crystal; space group; theory; lowest optical phonon at the zone centre (negative if imaginary) [cm⁻¹]
ZrSn3S8; No. 166; PET-OMat-S (machine-learned potential); 20.75
GaNbC2; No. 186; PET-OMat-S (machine-learned potential); 68.68